Computed values

Q: What does r2SCAN give for GaTaF6 in R-3?
A: The elastic shear modulus is 8 GPa and the Young's modulus (Y) is 22 GPa.

Task: estimate the PBEsol result for HfVAlC in P63mc.
Answer: mass density 8.03 g/cm³, energy relative to the most stable decomposition products 104 meV per atom and total DOS at the Fermi energy 0.38 per eV per atom